Relaxed structures from a DFT study of Li on Zn's site at the Zn core of the 30° Shockley partial in ZnS (F-43m)

They can include metastable forms and reference structures, such as a clean host or a free molecule. Learned potentials proposed many of the starting structures, and made any amorphous part.

The defect in the dipole's cell (LiS288Zn287, charge -1), relaxed in r2SCAN:
576
Lattice="20.4859 -18.6917 0.9476 19.2474 18.6917 -1.1336 0 0 15.2456" pbc="T T T"
Zn 12.668 9.673 -0.459
Zn 25.904 9.767 -0.527
S 12.693 12.034 -0.459
S 25.897 12.075 -0.488
S 21.556 5.834 -0.362
Zn 17.108 6.577 -0.361
Zn 23.734 6.639 -0.422
S 17.102 8.921 -0.397
S 23.714 8.957 -0.441
Zn 19.302 9.708 -0.393
S 19.316 12.043 -0.375
Zn 14.911 12.795 -0.388
Zn 21.521 12.845 -0.403
Zn 21.613 3.506 -0.276
S 21.552 15.172 -0.338
Zn 17.181 15.936 -0.301
S 24.03 -0.396 -0.074
Zn 19.608 0.383 -0.088
Zn 26.155 0.443 -0.104
Zn 12.994 0.326 -0.021
S 22.017 -3.488 0.092
Zn 17.565 -2.732 0.093
Zn 24.199 -2.741 0.115
S 15.392 -3.518 0.168
S 28.752 -3.447 0.22
Zn 28.732 -5.838 0.309
S 13.268 -6.651 0.356
Zn 11.038 -2.73 0.388
Zn 30.989 -2.783 0.541
Zn 8.86 -5.835 0.553
S 8.839 -3.54 0.638
S 35.442 -3.549 0.627
Zn 4.518 -2.706 0.742
S 4.582 -0.376 0.849
S 31.179 -0.405 0.81
S 37.771 -0.418 0.759
Zn 35.607 0.384 0.805
Zn 2.422 0.413 0.914
Zn 9.139 0.308 0.965
S 35.747 2.706 0.984
Zn 4.831 3.521 1.095
Zn 31.472 3.605 1.114
S 9.326 2.676 1.222
S 31.445 5.895 1.184
Zn 29.255 0.627 1.317
S 29.255 2.871 1.349
Zn 7.114 6.592 1.254
S 11.562 5.761 1.417
Zn 27.024 6.692 1.356
S 27.012 8.992 1.368
Zn 24.814 12.871 1.428
Zn 11.573 3.371 1.466
S 24.855 5.859 1.481
Zn 13.764 6.542 1.496
Zn 20.432 6.607 1.542
S 13.779 8.904 1.455
S 20.414 8.938 1.512
Zn 15.985 9.679 1.506
Zn 22.608 9.738 1.47
S 16.009 12.027 1.518
S 22.611 12.062 1.495
Zn 18.219 12.815 1.534
S 16.119 2.709 1.61
S 22.738 2.72 1.639
Zn 18.301 3.484 1.636
Zn 24.886 3.544 1.558
S 18.243 5.822 1.551
S 18.262 15.152 1.598
Zn 20.477 15.961 1.577
S 20.734 -0.396 1.832
S 27.327 -0.386 1.831
Zn 16.314 0.372 1.821
Zn 22.894 0.392 1.814
S 14.168 -0.412 1.889
S 23.083 -15.949 2.026
S 18.681 -3.492 2.014
S 25.361 -3.49 2.04
Zn 20.864 -2.738 1.979
Zn 18.712 -15.16 2.059
S 18.767 -12.844 2.125
S 25.372 -12.828 2.118
Zn 20.979 -12.013 2.11
S 21 -9.725 2.139
Zn 16.593 -8.951 2.136
Zn 23.158 -8.965 2.135
S 23.187 -6.605 2.086
Zn 25.378 -5.855 2.128
Zn 18.761 -5.839 2.056
Zn 27.563 -2.759 2.088
Zn 14.266 -2.733 2.068
Zn 14.417 -12.033 2.208
S 27.626 -9.736 2.194
S 16.559 -6.619 2.15
S 29.852 -6.613 2.233
S 14.377 -9.731 2.259
Zn 29.835 -8.989 2.284
Zn 12.166 -5.869 2.267
S 12.125 -3.581 2.257
Zn 9.974 -8.93 2.392
S 9.955 -6.63 2.442
Zn 32.074 -5.89 2.389
S 32.113 -3.525 2.45
Zn 34.353 -2.775 2.536
S 5.58 -3.507 2.634
Zn 7.796 -2.692 2.564
S 7.834 -0.388 2.749
S 34.482 -0.428 2.699
Zn 32.355 0.427 2.738
Zn 38.879 0.396 2.673
S 1.316 -0.395 2.812
Zn 5.705 0.409 2.759
Zn 34.703 3.53 2.897
S 5.93 2.746 3.001
S 32.484 2.734 3.003
Zn 8.2 3.436 3.113
Zn 30.352 6.682 3.104
S 8.221 5.808 3.168
Zn 28.119 3.64 3.267
S 28.142 5.925 3.251
Zn 10.444 6.542 3.305
S 10.458 8.917 3.256
Zn 25.904 9.767 3.284
S 25.897 12.074 3.323
S 12.765 2.668 3.414
S 14.91 5.804 3.414
S 21.555 5.834 3.45
Zn 17.108 6.577 3.45
Zn 23.734 6.639 3.389
S 17.102 8.921 3.414
S 23.714 8.957 3.37
Zn 12.668 9.673 3.353
Zn 19.302 9.708 3.418
S 12.693 12.034 3.352
S 19.316 12.043 3.436
Zn 14.911 12.795 3.424
Zn 21.521 12.845 3.408
S 26.009 2.745 3.469
Zn 14.952 3.452 3.494
Zn 21.612 3.506 3.535
S 21.552 15.173 3.473
Zn 17.181 15.936 3.51
S 19.442 2.716 3.555
S 10.932 -0.539 3.697
S 17.443 -0.393 3.745
S 24.025 -0.404 3.737
Zn 19.607 0.384 3.723
Zn 26.151 0.438 3.706
Zn 12.993 0.326 3.79
Zn 22.001 -15.168 3.939
S 22.005 -3.505 3.901
Zn 17.558 -2.725 3.905
Zn 24.192 -2.749 3.924
S 19.78 -15.968 3.959
S 22.067 -12.842 4.01
Zn 24.275 -12.054 4.025
Zn 17.693 -12.038 4.029
S 24.316 -9.711 4.042
Zn 19.906 -8.96 3.998
S 19.857 -6.613 3.996
S 26.528 -6.595 4.047
Zn 22.049 -5.855 3.977
Zn 15.45 -5.837 4.047
S 15.388 -3.515 3.981
S 28.752 -3.447 4.032
S 15.482 -12.848 4.106
S 17.683 -9.72 4.066
Zn 26.519 -8.961 4.094
Zn 28.734 -5.838 4.121
Zn 13.287 -8.952 4.166
S 13.264 -6.649 4.169
Zn 11.038 -2.731 4.197
S 11.073 -9.71 4.287
Zn 8.859 -5.835 4.364
S 8.839 -3.54 4.449
S 35.442 -3.549 4.439
Zn 30.989 -2.781 4.352
Zn 4.518 -2.707 4.553
S 31.179 -0.403 4.621
S 37.77 -0.416 4.571
Zn 35.606 0.385 4.615
S 4.583 -0.377 4.66
Zn 2.423 0.409 4.727
Zn 9.139 0.308 4.776
S 35.747 2.71 4.795
Zn 4.834 3.517 4.907
Zn 31.473 3.605 4.925
S 9.326 2.676 5.034
S 31.448 5.897 4.995
Zn 29.253 0.627 5.13
Zn 7.12 6.59 5.067
S 29.255 2.871 5.161
S 11.563 5.761 5.228
Zn 27.023 6.691 5.167
S 27.01 8.992 5.18
Zn 24.813 12.87 5.239
Zn 11.573 3.371 5.277
S 24.854 5.857 5.292
Zn 13.765 6.542 5.307
S 13.78 8.904 5.266
S 20.413 8.938 5.323
Zn 15.985 9.679 5.317
Zn 22.607 9.739 5.281
S 16.01 12.027 5.33
S 22.611 12.062 5.306
Zn 18.22 12.815 5.346
S 16.118 2.71 5.422
S 22.737 2.717 5.45
Zn 18.301 3.484 5.447
Zn 24.885 3.543 5.369
S 18.242 5.822 5.363
Zn 20.431 6.607 5.353
S 18.262 15.152 5.41
Zn 20.477 15.96 5.389
S 20.733 -0.401 5.643
S 27.325 -0.387 5.642
Zn 16.312 0.374 5.635
Zn 22.893 0.39 5.626
S 14.167 -0.41 5.701
S 23.086 -15.952 5.841
S 18.685 -3.505 5.818
Zn 20.867 -2.739 5.793
Zn 18.712 -15.166 5.87
S 18.764 -12.84 5.938
S 25.378 -12.831 5.931
Zn 20.977 -12.048 5.91
S 20.986 -9.717 5.94
Zn 23.189 -8.952 5.935
S 23.184 -6.603 5.9
Zn 25.384 -5.853 5.939
Zn 18.747 -5.841 5.892
S 25.357 -3.492 5.851
Zn 27.561 -2.759 5.899
Zn 14.262 -2.731 5.88
Zn 14.418 -12.035 6.02
S 27.63 -9.738 6.008
Zn 16.593 -8.937 5.97
S 16.554 -6.615 5.96
S 29.852 -6.613 6.044
S 14.39 -9.73 6.062
Zn 29.84 -8.988 6.097
Zn 12.162 -5.866 6.08
S 12.123 -3.579 6.069
Zn 9.97 -8.929 6.205
Zn 32.075 -5.889 6.201
S 9.953 -6.63 6.254
S 32.113 -3.524 6.261
Zn 34.354 -2.774 6.347
S 5.58 -3.507 6.446
Zn 7.796 -2.693 6.375
S 34.482 -0.426 6.51
Zn 32.354 0.428 6.549
Zn 38.88 0.397 6.484
S 1.315 -0.396 6.624
S 7.834 -0.388 6.56
Zn 5.705 0.408 6.571
Zn 34.702 3.528 6.711
S 5.932 2.745 6.814
S 32.483 2.735 6.815
Zn 8.201 3.436 6.925
Zn 30.354 6.683 6.916
S 8.223 5.807 6.98
Zn 28.119 3.641 7.079
S 28.143 5.926 7.062
Zn 10.446 6.542 7.117
S 10.462 8.917 7.067
Zn 25.901 9.767 7.095
S 25.896 12.074 7.134
S 12.764 2.669 7.226
S 14.91 5.805 7.226
Zn 23.733 6.638 7.2
S 17.102 8.921 7.226
S 23.712 8.956 7.181
Zn 12.671 9.674 7.164
Zn 19.302 9.708 7.23
S 12.694 12.035 7.163
S 19.316 12.043 7.248
Zn 14.912 12.796 7.235
Zn 21.521 12.845 7.219
S 26.009 2.745 7.28
Zn 14.951 3.453 7.306
Zn 21.612 3.504 7.347
S 21.555 5.832 7.261
Zn 17.108 6.578 7.262
S 21.552 15.173 7.285
Zn 17.181 15.936 7.322
S 19.441 2.714 7.366
S 10.931 -0.537 7.509
S 24.025 -0.404 7.549
Zn 19.607 0.382 7.535
Zn 26.15 0.438 7.519
S 17.445 -0.399 7.554
Zn 12.992 0.327 7.603
Zn 22 -15.164 7.748
S 22.005 -3.504 7.715
Zn 17.56 -2.731 7.716
Zn 24.194 -2.748 7.738
S 19.78 -15.964 7.77
S 22.064 -12.832 7.816
Zn 24.279 -12.056 7.835
S 24.307 -9.71 7.848
Zn 19.884 -8.943 7.839
S 19.859 -6.608 7.81
Zn 22.055 -5.849 7.801
S 15.389 -3.515 7.791
S 28.751 -3.447 7.843
S 15.48 -12.848 7.919
Zn 17.69 -12.046 7.853
S 17.679 -9.723 7.88
Zn 26.517 -8.961 7.903
S 26.526 -6.595 7.858
Zn 15.445 -5.834 7.868
Zn 28.734 -5.838 7.932
Zn 13.293 -8.952 7.976
S 13.263 -6.65 7.979
Zn 11.036 -2.729 8.01
S 11.078 -9.709 8.095
Zn 8.857 -5.834 8.176
S 35.443 -3.548 8.25
Zn 30.988 -2.781 8.164
S 8.838 -3.54 8.261
Zn 4.518 -2.707 8.365
S 31.178 -0.403 8.432
S 37.77 -0.416 8.381
Zn 35.606 0.385 8.427
S 4.583 -0.377 8.472
Zn 2.423 0.41 8.537
Zn 9.138 0.308 8.588
S 35.747 2.71 8.607
Zn 4.834 3.518 8.718
Zn 31.473 3.606 8.738
S 9.326 2.676 8.846
S 31.448 5.897 8.806
Zn 29.254 0.628 8.94
Zn 7.12 6.591 8.877
S 29.255 2.872 8.972
S 11.562 5.761 9.04
Zn 27.022 6.692 8.978
S 27.009 8.992 8.99
Zn 11.572 3.371 9.089
S 24.854 5.857 9.103
Zn 13.765 6.543 9.12
S 13.779 8.904 9.078
S 20.413 8.938 9.134
Zn 15.985 9.68 9.129
Zn 22.607 9.738 9.093
S 16.01 12.027 9.141
S 22.611 12.062 9.118
Zn 24.814 12.871 9.052
S 16.119 2.709 9.232
Zn 24.885 3.543 9.181
S 18.242 5.822 9.174
Zn 20.431 6.606 9.164
Zn 18.22 12.815 9.157
S 18.262 15.153 9.221
Zn 20.477 15.962 9.2
S 22.737 2.717 9.261
Zn 18.301 3.484 9.259
Zn 16.313 0.373 9.444
Zn 22.893 0.39 9.439
S 14.167 -0.41 9.511
S 20.733 -0.401 9.455
S 27.325 -0.386 9.453
S 23.086 -15.951 9.647
S 18.686 -3.506 9.627
Zn 20.867 -2.739 9.612
Zn 18.713 -15.166 9.685
S 25.378 -12.831 9.741
Zn 20.977 -12.047 9.73
S 20.987 -9.716 9.735
S 23.184 -6.602 9.716
Zn 18.749 -5.841 9.724
S 25.357 -3.491 9.663
Zn 27.562 -2.759 9.711
Zn 14.262 -2.731 9.694
S 18.764 -12.841 9.754
Zn 14.419 -12.035 9.839
S 27.632 -9.737 9.814
Zn 23.189 -8.952 9.754
Zn 16.595 -8.937 9.801
S 16.554 -6.615 9.77
Zn 25.385 -5.852 9.754
S 14.391 -9.73 9.872
Zn 29.841 -8.988 9.906
S 29.853 -6.612 9.855
Zn 12.162 -5.866 9.893
S 12.122 -3.579 9.88
Zn 9.97 -8.929 10.014
Zn 32.075 -5.889 10.012
S 9.952 -6.629 10.064
S 32.113 -3.524 10.071
Zn 34.354 -2.774 10.158
Zn 7.796 -2.692 10.187
S 5.58 -3.507 10.258
S 34.482 -0.428 10.321
Zn 38.879 0.396 10.296
S 1.316 -0.394 10.435
S 7.834 -0.387 10.372
Zn 5.705 0.409 10.384
Zn 32.355 0.428 10.361
Zn 34.703 3.53 10.525
S 5.929 2.746 10.626
S 32.483 2.734 10.626
Zn 8.199 3.436 10.736
Zn 30.352 6.683 10.728
S 8.221 5.808 10.792
Zn 28.119 3.641 10.89
S 28.142 5.926 10.872
Zn 10.444 6.542 10.929
S 10.459 8.917 10.879
Zn 25.904 9.767 10.907
S 25.897 12.075 10.946
S 12.765 2.668 11.037
S 14.91 5.804 11.037
Zn 23.734 6.639 11.012
S 17.102 8.921 11.038
S 23.714 8.957 10.993
Zn 12.668 9.674 10.976
Zn 19.302 9.708 11.041
S 12.693 12.035 10.975
Zn 14.911 12.795 11.047
Zn 21.521 12.845 11.031
S 26.009 2.745 11.091
Zn 14.952 3.452 11.117
S 21.555 5.833 11.072
Zn 17.108 6.577 11.073
S 19.316 12.043 11.059
S 21.552 15.173 11.096
Zn 17.181 15.936 11.133
S 19.442 2.716 11.177
Zn 21.613 3.505 11.158
S 10.932 -0.538 11.32
Zn 19.608 0.383 11.347
Zn 26.151 0.439 11.331
S 17.444 -0.395 11.362
S 24.026 -0.403 11.361
Zn 12.993 0.326 11.415
S 22.006 -3.504 11.528
Zn 17.559 -2.726 11.527
S 19.78 -15.967 11.583
Zn 22.001 -15.168 11.558
S 22.068 -12.843 11.621
Zn 24.274 -12.053 11.645
S 19.857 -6.611 11.624
Zn 22.049 -5.853 11.624
S 15.389 -3.516 11.6
Zn 24.193 -2.748 11.552
S 15.482 -12.847 11.733
Zn 17.694 -12.038 11.676
S 17.684 -9.719 11.694
S 24.32 -9.71 11.652
Zn 19.908 -8.957 11.678
Zn 26.522 -8.959 11.712
S 26.529 -6.594 11.67
Zn 15.45 -5.838 11.689
Zn 28.735 -5.837 11.744
S 28.753 -3.446 11.654
Zn 13.288 -8.951 11.787
S 13.264 -6.649 11.788
Zn 11.037 -2.73 11.823
S 11.073 -9.71 11.904
Zn 8.859 -5.835 11.988
Zn 30.99 -2.781 11.975
S 8.839 -3.54 12.072
S 35.442 -3.549 12.061
Zn 4.518 -2.706 12.177
S 31.179 -0.403 12.243
S 37.771 -0.418 12.193
Zn 35.607 0.385 12.238
S 4.582 -0.376 12.284
Zn 9.139 0.308 12.399
Zn 2.422 0.413 12.35
S 35.747 2.707 12.418
Zn 4.831 3.521 12.53
Zn 31.473 3.605 12.549
S 31.445 5.895 12.617
S 9.326 2.676 12.657
Zn 7.115 6.592 12.689
Zn 29.255 0.628 12.752
S 29.255 2.872 12.783
Zn 27.024 6.692 12.79
S 27.011 8.993 12.802
Zn 11.573 3.371 12.9
S 11.562 5.761 12.851
S 24.855 5.859 12.914
Zn 13.764 6.542 12.931
S 13.779 8.904 12.889
S 20.414 8.938 12.946
Zn 15.984 9.679 12.94
Zn 22.608 9.738 12.904
S 22.611 12.062 12.929
Zn 24.814 12.871 12.863
S 16.119 2.708 13.044
Zn 24.887 3.545 12.992
S 18.243 5.822 12.985
Zn 20.432 6.607 12.976
S 16.009 12.026 12.952
Zn 18.219 12.815 12.969
S 18.262 15.152 13.032
Zn 20.477 15.961 13.011
S 22.738 2.72 13.072
Zn 18.301 3.484 13.07
S 14.168 -0.412 13.323
S 20.735 -0.396 13.265
S 27.327 -0.385 13.264
Zn 16.314 0.371 13.256
Zn 22.895 0.393 13.25
S 18.683 -3.493 13.432
Zn 20.866 -2.737 13.426
S 23.083 -15.948 13.463
Zn 18.712 -15.158 13.496
Zn 20.98 -12.016 13.529
S 21.006 -9.727 13.532
S 23.187 -6.603 13.529
S 25.361 -3.49 13.474
Zn 27.563 -2.758 13.522
Zn 14.266 -2.733 13.506
S 18.767 -12.842 13.568
S 25.373 -12.827 13.554
S 27.626 -9.736 13.629
Zn 23.164 -8.962 13.551
Zn 16.599 -8.95 13.636
S 16.56 -6.619 13.579
Zn 25.377 -5.854 13.565
Zn 18.763 -5.834 13.557
Zn 14.418 -12.032 13.652
S 14.378 -9.73 13.676
Zn 29.835 -8.988 13.719
S 29.852 -6.613 13.667
Zn 12.166 -5.869 13.705
S 12.125 -3.581 13.692
Zn 9.973 -8.93 13.827
Zn 32.074 -5.889 13.824
S 9.955 -6.63 13.876
S 32.113 -3.524 13.883
Zn 34.354 -2.774 13.97
Zn 7.796 -2.692 13.999
S 5.58 -3.507 14.069
S 34.483 -0.428 14.132
Zn 38.88 0.397 14.107
S 1.315 -0.396 14.247
S 7.834 -0.387 14.183
Zn 5.705 0.409 14.195
Zn 32.354 0.424 14.172
Zn 34.697 3.522 14.334
S 5.93 2.747 14.436
S 32.479 2.728 14.438
Zn 8.199 3.437 14.548
Zn 30.354 6.683 14.538
S 8.22 5.808 14.603
Zn 28.121 3.643 14.701
S 28.143 5.927 14.685
Zn 10.443 6.542 14.74
S 10.458 8.917 14.69
S 12.765 2.668 14.848
S 14.91 5.804 14.848
S 26.011 2.749 14.903
Zn 14.952 3.451 14.928
S 19.442 2.716 14.989
S 10.932 -0.539 15.131
S 17.445 -0.396 15.176
S 19.78 -15.967 15.393
Zn 21.997 -15.155 15.371
S 22.058 -12.831 15.44
S 19.861 -6.576 15.429
Zn 22.021 -5.845 15.423
S 15.47 -12.864 15.543
Zn 17.675 -12.018 15.477
Zn 24.264 -12.046 15.458
S 17.65 -9.738 15.507
S 24.303 -9.705 15.471
Zn 26.506 -8.962 15.525
Li 19.878 -8.941 15.458
S 26.527 -6.595 15.481
Zn 15.457 -5.842 15.489
Zn 13.297 -8.956 15.598
S 11.077 -9.71 15.718
